- Mg2TaPd3Sb3 (Cc): r²SCAN+SOC valence-band spin splitting 30 meV, spin-splitting parameter α of the valence band 0.45 eV Å, spin splitting of the conduction band 25 meV
- Sr2YNbO6 (C2/m): r²SCAN+SOC valence-band spin splitting 0.00 meV, spin-splitting parameter α of the valence band 0.00 eV Å, spin splitting of the conduction band 0.00 meV, CB spin-splitting coefficient α 0.00 eV Å
- KNaZnH4 (P21/m): r²SCAN+SOC valence-band spin splitting 0.00 meV, spin-splitting parameter α of the valence band 0.00 eV Å, spin splitting of the conduction band 0.00 meV, CB spin-splitting coefficient α 0.00 eV Å
- ZrP2O6F2 (P-3m1): r²SCAN+SOC valence-band spin splitting 0.00 meV, spin-splitting parameter α of the valence band 0.00 eV Å, spin splitting of the conduction band 0.00 meV, CB spin-splitting coefficient α 0.00 eV Å
- Sr3CoScO6 (R-3c): r²SCAN+SOC valence-band spin splitting 0.00 meV, spin-splitting parameter α of the valence band 0.00 eV Å, spin splitting of the conduction band 0.00 meV, CB spin-splitting coefficient α 0.00 eV Å
- Li4TlSbO6 (C2/m): r²SCAN+SOC valence-band spin splitting 0.00 meV, spin-splitting parameter α of the valence band 0.00 eV Å, spin splitting of the conduction band 0.00 meV, CB spin-splitting coefficient α 0.00 eV Å
- dimorphite (As4S3): r²SCAN+SOC valence-band spin splitting 0.00 meV, spin-splitting parameter α of the valence band 0.00 eV Å, spin splitting of the conduction band 0.00 meV, CB spin-splitting coefficient α 0.00 eV Å
- PtTeSe4 (C2/m): r²SCAN+SOC valence-band spin splitting 0.00 meV, spin-splitting parameter α of the valence band 0.00 eV Å, spin splitting of the conduction band 0.00 meV, CB spin-splitting coefficient α 0.00 eV Å
- Mg2ZnCl6 (P-31m): r²SCAN+SOC valence-band spin splitting 0.00 meV, spin-splitting parameter α of the valence band 0.00 eV Å, spin splitting of the conduction band 0.00 meV, CB spin-splitting coefficient α 0.00 eV Å
- CuRhSe2 (P21/m): r²SCAN+SOC valence-band spin splitting 0.00 meV, spin-splitting parameter α of the valence band 0.00 eV Å, spin splitting of the conduction band 0.00 meV, CB spin-splitting coefficient α 0.00 eV Å
- Ca2Sb2O5 (Pnma): r²SCAN+SOC valence-band spin splitting 0.00 meV, spin-splitting parameter α of the valence band 0.00 eV Å, spin splitting of the conduction band 0.00 meV, CB spin-splitting coefficient α 0.00 eV Å
- C4H3BrN2O (P21/c): r²SCAN+SOC valence-band spin splitting 0.00 meV, spin-splitting parameter α of the valence band 0.00 eV Å, spin splitting of the conduction band 0.00 meV, CB spin-splitting coefficient α 0.00 eV Å
- Rb3Au2TlSb2 (Pm): r²SCAN+SOC valence-band spin splitting 24 meV, spin-splitting parameter α of the valence band 0.40 eV Å, spin splitting of the conduction band 31 meV, CB spin-splitting coefficient α 0.50 eV Å
- LaInO3 (P63/mmc): r²SCAN+SOC valence-band spin splitting 0.00 meV, spin-splitting parameter α of the valence band 0.00 eV Å, spin splitting of the conduction band 0.00 meV, CB spin-splitting coefficient α 0.00 eV Å
- Mg2GeSe4 (I-42m): r²SCAN+SOC valence-band spin splitting 0.00 meV, spin-splitting parameter α of the valence band 0.10 eV Å, spin splitting of the conduction band 0.00 meV
- TlHg5Cl11 (C2/m): r²SCAN+SOC valence-band spin splitting 0.00 meV, spin-splitting parameter α of the valence band 0.00 eV Å, spin splitting of the conduction band 0.00 meV, CB spin-splitting coefficient α 0.00 eV Å